With vdW-DF-cx, we obtain for the neutral Mg_Sc defect in cubic MgSc3O (Pm-3m) (40-atom cell) a density of states within about 0.4 eV of the Fermi level of 0.735 states/eV per atom. With SCAN+rVV10, we obtain for the neutral Sc_i defect in hexagonal ScPt2Zn (P63/mmc) (32-atom cell) a density of states within about 0.4 eV of the Fermi level of 0.375 states/eV per atom. Calculations on trigonal AgCu3Al6 (P3m1) with r2SCAN+SOC yield a density of states within about 0.4 eV of the Fermi level of 0.241 states/eV per atom. With r2SCAN, we obtain for monoclinic Ta2Nb2Se3S3 (Pm) a density of states within about 0.4 eV of the Fermi level of 0.430 states/eV per atom, a shear modulus (Hill average) of 47.09 GPa, a Young's modulus (Hill average) of 117.2 GPa, an energy of mixing from Nb4Se3S3 and Ta4Se3S3 in the Pm structure of -5.098 meV/atom, a Poisson's ratio (Hill average) of 0.244 and a longitudinal speed of sound in a polycrystal of 4.292 km/s. With r2SCAN, we obtain for orthorhombic Hf2ZrRhAu2Al3 (Amm2) a density of states within about 0.4 eV of the Fermi level of 0.476 states/eV per atom. With OFR2, we obtain for the Li_Ti defect in L12 TiPd3 (1 in 8) (remark: doubtful: the average over energy may be far from the value at the Fermi level itself, and can even change the other way) a density of states within about 0.4 eV of the Fermi level of 0.428 states/eV per atom. With r2SCAN+rVV10, we obtain for the neutral V_Ga defect (site 1 of 3) in tetragonal Ca2Au3Ga4Al (P-4m2) (30-atom cell) a density of states within about 0.4 eV of the Fermi level of 0.397 states/eV per atom. With r2SCAN, we obtain for the neutral V_Mo defect in orthorhombic Ti3MoSi4 (Pmmm) (32-atom cell) a density of states within about 0.4 eV of the Fermi level of 0.602 states/eV per atom. Calculations on the Cl_O defect (site 3 of 3) in orthorhombic CaNb3O6 (Immm) (1 in 24) with mBEEF yield a density of states within about 0.4 eV of the Fermi level of 0.292 states/eV per atom. Calculations on the neutral Nb_Al defect (next to 4 Al, 2 Nb and 6 Ti) in orthorhombic Ti2NbCo2Al3 (Pmm2) (32-atom cell) with r2SCAN+rVV10 yield a density of states within about 0.4 eV of the Fermi level of 0.706 states/eV per atom, a spin polarisation near the Fermi level of 13.38 %, a net spin moment of the cell of 5.785 μB and a largest spin moment on one atom of 1.213 μB. With HSEsol, we obtain for triclinic Co2Sn13 (P-1) a density of states within about 0.4 eV of the Fermi level of 0.315 states/eV per atom. Calculations on the neutral Ni_i defect in hexagonal Y8Ni (P-62m) (27-atom cell) with r2SCAN yield a density of states within about 0.4 eV of the Fermi level of 1.165 states/eV per atom. With PBEsol, we obtain for a neutral Al interstitial in MgPtAl (Pnma) (24-atom cell) a density of states within about 0.4 eV of the Fermi level of 0.322 states/eV per atom. With optB88-vdW, we obtain for the Sb_Mg defect in orthorhombic MgV2O4 (Imma) (1 in 4) a density of states within about 0.4 eV of the Fermi level of 0.403 states/eV per atom, a spin polarisation near the Fermi level of 95.41 %, a net spin moment of the cell of 17 μB and a largest spin moment on one atom of 2.118 μB. Calculations on the neutral He_i defect in tetragonal Ag3GeS4 (I-42m) (32-atom cell) with mBEEF yield a density of states within about 0.4 eV of the Fermi level of 0.529 states/eV per atom. Calculations on Mo substituting for W (site 1 of 2) in W2Ru3Ir3 (P-6m2) (1 in 6) with PBEsol yield a density of states within about 0.4 eV of the Fermi level of 0.578 states/eV per atom. Calculations on the neutral Ge_i defect in monoclinic Ge9C (Cm) (30-atom cell) with PBEsol yield a density of states within about 0.4 eV of the Fermi level of 0.140 states/eV per atom. With HSE06, we obtain for Nb substituting for V in TiV2Si6 (C222) (1 in 8) a density of states within about 0.4 eV of the Fermi level of 0.252 states/eV per atom. With r2SCAN, we obtain for the neutral V_Al defect (site 2 of 3) in tetragonal TiRh4Al3 (P4/mmm) (32-atom cell) a density of states within about 0.4 eV of the Fermi level of 0.351 states/eV per atom. Calculations on the neutral V_Y defect in trigonal Y3Pd2In3 (P31m) (24-atom cell) with PBEsol yield a density of states within about 0.4 eV of the Fermi level of 0.619 states/eV per atom. With HSE06, we obtain for the Ir_Si defect in 1T-silicon ditelluride (P-3m1) (1 in 9) a density of states within about 0.4 eV of the Fermi level of 0.246 states/eV per atom. Calculations on the Pd_Ni defect in orthorhombic La4Pt3Ni (Pmm2) (1 in 4) with r2SCAN yield a density of states within about 0.4 eV of the Fermi level of 0.728 states/eV per atom. With PBEsol, we obtain for cubic Y3NpSb4 (Pm-3m) (remark: doubtful) a density of states within about 0.4 eV of the Fermi level of 1.033 states/eV per atom and an energy of mixing from NpSb and YSb in the Fm-3m structure of 9.630 meV/atom. With HSE12, we obtain for the neutral Mg_Cu defect (6-fold site) in cubic MgCu5 (F-43m) (48-atom cell) a density of states within about 0.4 eV of the Fermi level of 0.261 states/eV per atom.